Computed values

SnPb5S3Te2Se (Cm) was studied in hybrid DFT (HSE06), where its median optical transition energy equals 2.934 eV.